We ran PBE on PdAl2 [#225] and found that its volume is 17.5 Å³ per atom.

When CoNiAl2 [Pmm2] is calculated with PBE, the volume is 12.4 Å³ per atom.

When Cd2Zn3S5 [#160] is calculated with PBEsol, the volume is 21.4 Å³ per atom.

When SiGe [#156] (uniaxial strain ∥ [1-100]: -1%) is calculated with PET-OMat-S+D3(BJ) (machine-learned potential), the volume is 21.2 Å³ per atom.